Simulation summary

## hydrogenated amorphous silicon nitride (SiN:H) with 20% H (modelled as Si44N62H26), one CO molecule, at one cell's bottleneck, in a ring of 6 Si and 6 N atoms, centred 0.84 Å from the nearest atom of the undisturbed glass, closest contact C to H 1.89 Å, at the transition state
r2SCAN+rVV10 results
remark: the glass is a bond-switching model; for the intact gas, which may also react with the glass
q_Bader(molecule): -0.28 e
bond length of the molecule: 1.163 Å
Δr_max of the host atoms: 1.24 Å
glass strain energy: 1.53 eV

## Si monovacancy near the SiO2/Si(001) interface (model 3), 8.8 Å into the Si from interface 2, at a site bonded to 4 Si
HISS results
remark: one site in one model; the same calculation in HSE06 missed its lab check
Hubbard U of the defect level, U_eff, with q = +1 as the middle charge state: 0.40 eV

## gas-phase reaction Rh(MeCp)(chd) → Rh(MeCp) + chd, chd: 1,3-cyclohexadiene
CCSD(T)//PBE0-D3(BJ) results
remark: not checked against measurements
molar reaction enthalpy at 298 K: 363.9 kJ mol⁻¹

## OH⁻-induced Si–Si cleavage of SiF3-Si(SiH3)3 in water (cluster model for Si), plus 3 explicit H2O, etchant conc. 1 M, proceeding associatively
ωB97M-V/SMD//B3LYP-D4 results
remark: this method missed its lab check
ΔE‡_elec(gas) contribution to ΔG‡ (25 °C): 11.1 kJ mol⁻¹
implicit solvation contribution to the free energy barrier at 25 °C: 49.3 kJ mol⁻¹
ΔZPE term of the free-energy barrier ΔG‡ at 25 °C: -14.4 kJ mol⁻¹
thermal enthalpy part of the Gibbs energy barrier at 25 °C: -2.1 kJ mol⁻¹
activation entropy term −TΔS‡ at 25 °C: 1.9 kJ mol⁻¹

## sinoite (N2OSi2), Cd(Si), dopant-favourable growth limit, (Δμ_Cd, Δμ_Si) = (0, -1.69) eV with respect to the elements
r2SCAN with HSE06 band edges results
remark: not converged with the cell's size; an unsure finite-size correction; not checked against measurements
defect formation energy ΔH_D,q (q = -3, E_F = E_V): 18.23 eV
defect formation energy ΔH_D,q (q = -4, E_F = E_V): 23.58 eV

## Mo(110) with a terrace F density of 3.6 per nm², etch step *MoO2 + *F → MoO2F(g) (the Mo is an adatom, and takes F from the terrace), 1.12 nm² surface cell
RPBE//r2SCAN+rVV10 results
remark: not checked against measurements; a higher saddle may lie on the way
kinetic barrier: 0.98 eV
backward barrier from the adsorbed product state: 0.26 eV

## CH3N* -> CH3* + N* on IrSi(011) with Si termination, in the b < a < c setting
optB88-vdW//rev-vdW-DF2 results
remark: not checked against measurements
energy change of the surface reaction, each species adsorbed on its own: 0.03 eV

## reaction MoCl5(gas) + 13/4 SiH3CH3(gas) ⟶ MoSi2(solid) + 5/4 SiCl4(gas) + 13/4 H2(gas) + 13/4 CH4(gas)
r2SCAN+rVV10//rev-vdW-DF2 results
remark: this method missed its lab check, putting depositions too far uphill
E_elec(products) − E_elec(reactants): -6.06 eV
ΔG_rxn (200 °C, each gas at 1 bar): -7.41 eV
ΔG_rxn (300 °C, each gas at 1 bar): -7.69 eV
ΔG_rxn (400 °C, each gas at 1 bar): -7.98 eV

## amorphous SiO2 with 4.1 OH per nm², reaction [CH2O3S]H* + RuO4 → [CH2O3S]ORuO2(OH)* at a full inhibitor layer of methanesulfonic acid (bound by MeSO3H + OH* → CH3SO3* + H2O; 3.4 per nm²), less one molecule per cell,, 1.45 nm² cell, gas at 10 Pa
transition-state theory on r2SCAN+rVV10 results
remark: not checked against measurements; an unconfirmed saddle; one patch of a glass that a learned potential made; the slab has a lower form; with estimated vibrations
activation energy of the reaction from the adsorbed state, from the local Arrhenius slope at 250 °C: 1.37 eV
log10 of the prefactor of the reaction from the adsorbed state in s⁻¹ at 250 °C: 11.6
decadic logarithm of the rate coefficient in s⁻¹ for reaction out of the adsorbed state at 250 °C: -1.7
decadic logarithm of the reverse reaction rate constant, k in s⁻¹, at 250 °C: -3.1
log10 of the reactive sticking coefficient at 250 °C: -12.3

## gaseous HfH, name: hafnium monohydride
B2GP-PLYP-D3(BJ)//ωB97X-D3(BJ) results
remark: not checked against measurements; includes a large, rough spin-orbit shift
vertical ionization potential: 6.81 eV
adiabatic ionization potential: 6.75 eV

## amorphous oxide with a metal composition of In:Ga:Zn = 3:1:1, O atom (bonded to 2 In and 1 Zn; 3.21 Å from the defect) at an O vacancy (charge +2; the missing O was bonded to 3 In; nearest metals In at 2.6 Å, In at 2.6 Å, In at 2.7 Å, In at 3.1 Å and In at 3.5 Å)
LAK on r2SCAN geometries results
remark: such values missed their lab check; a learned potential made the glass
¹⁷O quadrupolar coupling constant C_Q: 3.82 MHz

## clean m-HfO2(-111), O atom (bonded to Mo, and to Hf of the surface) of intact adsorbed MoO2Cl2, 0.76 nm⁻² coverage
PBEsol ΔSCF on r2SCAN+rVV10 geometries results
remark: not checked against measurements
O 1s binding energy shift relative to O bonded to Mo in gas-phase MoO2Cl2: -2.32 eV

## gas-phase reaction RhCp(vtms)(CO) → RhCp(CO) + SiMe3(vinyl), vtms: vinyltrimethylsilane
PBE0-D3(BJ) results
min. d(Rh-C) to the dissociating ligand, reactant structure: 2.115 Å
maximum Rh–C bond distance to the dissociating ligand in the undissociated reactant: 2.151 Å
total Mayer-Wiberg bond order to the leaving ligand: 1.02
net Bader charge on the leaving group in the reactant: -0.12 e
non-ZPE-corrected dissociation energy to fragments in their unrelaxed geometries: 274 kJ mol⁻¹

## ferroelectric orthorhombic (Pca2_1) Hf0.5Zr0.5O2 with 3.12% uncompensated oxygen vacancies (per O site), film orientation (001), 0% biaxial strain, Hf16Zr16O62 simulation cell, one quasi-random structure
r2SCAN results
remark: not checked against measurements
mean static dielectric constant at fixed strain: 23.5
out-of-plane static relative permittivity of the film, strain-clamped: 24.3
average high-frequency dielectric constant ε_∞: 5.27
ε_a at fixed strain (static, long axis): 20.8
b-axis static k value at fixed strain: 25.5
ε_c at fixed strain (static, polar axis): 24.3

## amorphous oxide with a metal composition of In:Ga:Zn = 5:1:6, In atom (bonded to 5 O at 2.08 to 2.27 Å), sample 3, generated by quenching, no defect introduced
r2SCAN results
remark: such values missed their lab check, which had only other elements; a learned potential made the glass
C_Q (e²qQ/h) of ¹¹⁵In: 267 MHz
EFG asymmetry parameter η: 0.21

## otherwise H-covered Si(001)-2×1, reaction SiH3CH3(g) → SiH2CH3* + H* (dissociative adsorption) at the two atoms of one dimer (bare Si and bare Si), 2.36 nm² cell
r2SCAN+rVV10 results
transition-state interatomic distance of the Si–Si bond made in the reaction: 2.85 Å
d(H–Si) at the TS (bond formed): 1.60 Å
TS bond length of the Si–H bond that is cleaved: 1.72 Å
lower bound on the size of the imaginary frequency along the reaction coordinate at the TS: 129 cm⁻¹

## supported cluster of 3 nickel atoms on bare β-Si3N4(0001), lowest in energy among the flat-lying isomers
r2SCAN+rVV10 results
remark: its magnetic state differs between methods; the surface is metastable, as it has a lower form
shortest Ni-Ni internuclear distance in the cluster: 2.34 Å
d_min(N_surf): 1.82 Å
net Bader charge of the cluster: 0.79 e
Hirshfeld-partitioned net spin moment on the supported cluster: 3.6 μ_B
E_adh (vs. isolated cluster at its as-adsorbed geometry, positive if bound): 9.58 eV

## amorphous InGaZnO4 quenched at 270 K/ps, O atom (bonded to 1 Ga and 2 Zn; to 1 In, 1 Ga and 2 Zn without the defect; 2.46 Å from the defect) at an O vacancy (charge +2; the missing O was bonded to 1 Ga and 2 Zn; nearest metals Zn at 2.2 Å, Zn at 2.4 Å, Ga at 2.5 Å, Ga at 2.7 Å and Ga at 2.7 Å)
LAK on r2SCAN geometries results
remark: such values missed their lab check; a learned potential made the glass; includes a lasting rearrangement of the glass
¹⁷O quadrupolar coupling constant C_Q: 5.03 MHz

## otherwise H-terminated 4H-SiC(0001) with bilayer steps, reaction C3H8(g) → CH(CH3)2* + H* (dissociative adsorption; CH(CH3)2 goes to the Si atom and H to the C atom) at an atom of a step's edge and the lower terrace's nearest (bare C and bare Si), 2.62 nm² surface cell
HSE06-D3(BJ)//r2SCAN+rVV10 results
remark: r2SCAN+rVV10 missed its lab check on barriers
ΔE‡ (from the adsorbed state): 0.47 eV
energy of the transition state above the separated reactants: 0.06 eV
reverse barrier: 2.70 eV
maximum uphill energy along the reaction pathway, from any state to any later one: 0.47 eV

## adsorbate-free Cu(100) surface, ordered monolayer of the thiol C4H10S (R-SH → RS* + ½ H2, R = butyl)
BEEF-vdW on rev-vdW-DF2 geometries results
remark: not checked against measurements; without the metal adatoms that real thiolates bind; a small difference, which magnifies errors
energy change per molecule added on taking the packing density from 3.94 to 4.51 per nm² (negative if energy is released): -1.3 eV
energy change per molecule added on taking the packing density from 4.51 to 5.26 per nm² (negative if energy is released): -0.5 eV

## gas-phase reaction CH3CCC(CH3)O → CH3C(O)CCCH2 + H
optB88-vdW//PBE0-D3(BJ) results
remark: not checked against measurements
molar reaction enthalpy at 298 K: 355.2 kJ mol⁻¹

## gas-phase electron–Co(O)H collision process yielding the CoH⁺ fragment ion, a neutral O atom and 2 free electrons
PBE0-D3(BJ)//ωB97X-D3(BJ) results
remark: not checked against measurements
thermodynamic threshold (T = 0 K): 11.82 eV

## scandium-doped wurtzite GaN (58.3% of cation sites), unstressed single-domain crystal, disorder represented by a single Sc28Ga20N48 quasirandom cell
HSE06 results
remark: not checked against measurements
33 component of the piezoelectric stress tensor e: 3.57 C/m2
31 component of the piezoelectric stress tensor e: -0.68 C/m2
15 component of the piezoelectric stress tensor e: -0.11 C/m2
clamped-film piezoelectric coefficient e31,f: -4.99 C/m2

## Ag (Fm-3m), H(i)
PBEsol results
remark: not checked against measurements
site energy of H relative to its most favourable site, E_f − E_f,min: 0.00 eV